Sc(MeCp)3 adsorbed on Al/Sc-terminated Al3Sc(111) precovered with 2.5 CH3CH(CH2)CH3 per nm², slab cell with a surface area of 2.03 nm² | rev-vdW-DF2 | net Bader charge of the adsorbate: -0.23 e | change in work function due to adsorption: -0.70 eV | top harmonic vibrational frequency of the adsorbed species: 3152 cm^-1
hexagonal MoC (molybdenum monocarbide) in P-6m2, (0001) slab, WC-type structure, relaxed 1×1 slab of 16.9 Å, cut between atomic planes spaced 1.41 Å, one face ending in Mo and the other in C, C-terminated face, Mo atom 1.07 Å deeper than the outermost atom | DFT (r2SCAN) | outward displacement from the ideal bulk position: 0.06 Å | lateral displacement relative to the bulk-terminated position: 0.00 Å | partial charge from Bader analysis: 1.42 e | minimum Mo-C distance: 1.995 Å
rearranged form of amorphous Al2O3 with F, one impact of a neutral 25 eV Ar atom, incident along the normal, aimed at a point 0.1 Å from the middle of the widest gap between the top atoms, on a line that passes 0.39 Å from Al 1.4 Å below the top and 1.55 Å from O 0.9 Å below the top, slab at 0 K | r2SCAN molecular dynamics (remark: not checked against measurements; one trajectory, not a mean; a learned potential made the glass) | KE of reflected Ar: 2.03 eV | fraction of incident energy retained by the reflected Ar: 8.1 % | θ_out of reflected Ar w.r.t. the surface normal: 40 ° | deflection angle of the reflected Ar from its incoming direction: 140 °
Al(CH3)2Cl* ⟶ Al(CH3)Cl* + CH3* on Al/Co-terminated CoAl(110) with a CH2CHCH2 areal density of 3.3 per nm², slab cell with a surface area of 0.91 nm² | harmonic transition-state theory on optB88-vdW//rev-vdW-DF2 (remark: the same calculation in rev-vdW-DF2 missed its lab check on clean surfaces' barriers; the barrier may be too high, as the path starts above the reactants' lowest state; the saddle has no imaginary mode on a rigid slab; may be too fast, as any rise to the separated fragments isn't counted) | log10 of the forward rate coefficient in s⁻¹ at 200 °C: 4.5 | log10 of the forward rate coefficient in s⁻¹ at 300 °C: 5.8 | log10 of the forward rate coefficient in s⁻¹ at 400 °C: 6.7 | log10 of the reactive uptake coefficient at 300 °C, excluding site blocking by the layer: -0.8
SiH3CH3* dissociation to SiH2CH3* and H* on C6H6-precovered (1.7 nm⁻²), Si-terminated C54-TiSi2(111), slab cell with a surface area of 1.82 nm² | harmonic transition-state theory on rev-vdW-DF2 (remark: this method missed its lab check on clean surfaces' barriers) | log10 of the backward rate constant in site⁻¹ s⁻¹ at 300 °C and unit coverages: 9.0
α-quartz silica in P3221, Sn_Si–Cu_i complex, charge 0, spin 1/2, about C1 symmetry, nucleus: O with 1 Si at 1.61 Å, 1 Cu at 2.05 Å and 1 Sn at 2.11 Å, 2.11 Å from the atom with the most spin | hybrid DFT (HSE06) (remark: this charge is never the stable one) | ¹⁷O HFC principal value A_ii (lowest in magnitude): -110 MHz | ¹⁷O principal hyperfine coupling constant (middle by magnitude): -111 MHz | ¹⁷O HFC principal value A_ii (greatest in magnitude): -185 MHz | core spin-polarisation contribution to A_iso(¹⁷O): 18.9 MHz
polar orthorhombic hafnia in Pca21, Y_Hf–Va_O complex, charge +2, spin 1/2, on the O site with 3 Hf at a mean 2.10 Å, about C1 symmetry, nucleus: Y with 7 O at 2.17 to 2.82 Å, part of the defect, 2.34 Å from the atom with the most spin | hybrid DFT (HSE06) (remark: the electron may be partly the host's own; the isotropic part lacks core polarization) | smallest-magnitude principal component of A(⁸⁹Y): -0.20 MHz | ⁸⁹Y principal hyperfine coupling constant (intermediate in magnitude): 1.71 MHz | ⁸⁹Y hyperfine A-tensor eigenvalue of largest magnitude: 1.74 MHz
monoclinic zirconium dioxide, Ga_Zr–Sc_Zr complex, charge -1, spin 1/2, about C1 symmetry, nucleus: O with 1 Ga at 1.92 Å and 2 Zr at 2.03 to 2.15 Å, 2.73 Å from the atom with the most spin | hybrid DFT (HSE06) (remark: this charge is never the stable one) | N_p↑ − N_p↓ in the atom's PAW sphere: 0.016 electrons
Ni monomer at an A step (square microfacet) on Pd(111) | transition-state theory on RPBE with PBEsol's prefactor (remark: the same calculation in r2SCAN+rVV10 missed its lab check on barriers; the slab's magnetism may be an artefact; only a scale, as the barrier is under 3 kT) | rate constant k(250 °C) per path for terrace hops: 1.5e+11 s⁻¹ | rate constant k(400 °C) per path for terrace hops: 2.9e+11 s⁻¹
reaction 1/2 Ni(s) + CH3CH2I(g) → 1/2 NiI2(s) + 3/4 C(s) + 5/4 CH4(g) | optB88-vdW//rev-vdW-DF2 (remark: not checked against measurements) | reaction energy (electronic): -1.18 eV | Gibbs free energy of reaction at 200 °C and 1 bar partial pressure of each gas: -1.21 eV | Gibbs free energy of reaction at 300 °C and 1 bar partial pressure of each gas: -1.21 eV | Gibbs free energy of reaction at 400 °C and 1 bar partial pressure of each gas: -1.20 eV
ordered Hf0.5Zr0.5O2 in Pc, W_Hf–Y_Zr complex, polar o-phase, alternating Hf and Zr (001) layers, charge state -1, total spin S = 1, near-C1 point symmetry | hybrid DFT (HSE06) | total spin-up minus spin-down population of the Hf atoms: 0.02 electrons | total spin-up minus spin-down population of the O atoms: 0.41 electrons | total spin-up minus spin-down population of the W atoms: 1.51 electrons | total spin-up minus spin-down population of the Y atoms: 0.00 electrons | total spin-up minus spin-down population of the Zr atoms: 0.05 electrons
zinc-blende ZnS(110) with a monolayer of H2S (one per top-layer Zn) that is one-third dissociated to SH and H, surface S atom (bonded to 2 H; donating an H bond to S; 1.6 Å above the adsorbate-free surface's top heavy atom) beside reacted aniline (bonded to the surface, from which H2S came loose), adsorbate coverage of 0.82 per nm² | r2SCAN on r2SCAN+rVV10 geometries (remark: the surface is metastable, as it has a lower form; other products may be lower) | Bader charge on S in the ground state: -0.01 e | final-state Bader charge of S, including the core-hole charge: -0.06 e